DFT results

[r²SCAN+D4] laitakarite (Bi4Se2S): computed band gap = 0.00 eV
[DFT-PBEsol] Nb3Pd(010) slab (space group Cmmm): work function = 4.43 eV